Calculated properties

Crystal  Space group  Method  ΔEf [eV per atom]  experiment
CrAsSe  Pca21  r²SCAN  -0.53  -
CuZn(SO4)2  P2_1/c, #14  r²SCAN  -1.40  -
TiMn2B4  Immm, #71  r²SCAN  -0.71  -
CrPd6Au2  P4_2/mnm, #136  r²SCAN  -0.12  -
Ti4SnSb  I4mm, #107  r²SCAN  -0.45  -
Sn2SbTe  I4_1/amd, #141  r2SCAN+rVV10  -0.12  -
Ni9InGe2  P4/mmm, #123  r²SCAN  -0.17  -
BiMgTaO5  Pbca, #61  r²SCAN  -2.53  -
C14H18N2O3S  P-1, #2  r2SCAN+rVV10  -0.24  -
CuI  P3m1, #156  r2SCAN+rVV10  -0.18  CuI (F-43m): formation enthalpy = -67.8 kJ/mol (298.15 K)
Fe2RhI8  Cm, #8  r2SCAN+U+rVV10  -0.26  -
Li4BaCu3F12  Im-3, #204  r2SCAN+U  -2.76  -
Ca2PtSi3  P6/mmm, #191  r²SCAN  -0.85  -
La5Rh3Al2  I213  r²SCAN  -0.72  -
La2IrPd3Ge4  P-4m2, #115  r²SCAN  -0.86  -
Cs2NaGdI6  Fm-3m  r2SCAN+rVV10  -1.67  -
Nb3Mn8Si  P3m1  r²SCAN  -0.03  -
ScSnH  P-6m2, #187  r²SCAN  -0.62  -
TaNb2Pd  Cmmm  r²SCAN  -0.18  -
HfGa2  Cmmm, #65  r²SCAN  -0.50  -
Y6Ge2C  P2_1/c, #14  r²SCAN  -0.68  -
Li2GaAlO4  Pmn2_1, #31  r²SCAN  -2.58  -
Ba8Ni2Rh  C2/m  r2SCAN+rVV10  0.01  -
C18H14N2O4S  P-1  r2SCAN+rVV10  -0.20  -
AcTcPO  P4/nmm, #129  r²SCAN  -2.08  -
BaAu4Si  Cmcm, #63  r²SCAN  -0.43  -
PdRh2S4  Fd-3m, #227  r²SCAN  -0.53  -
C20H16Cl4  P-1, #2  r2SCAN+rVV10  -0.06  -
Ta5Nb6Pd  Immm, #71  r²SCAN  -0.05  -
Mg2PuOsO8  Cmmm  r²SCAN  -2.28  -
HoAgTe2  P-42_1m, #113  r2SCAN+rVV10  -1.07  -
Pd4Pt2B  Fddd, #70  r²SCAN  -0.18  -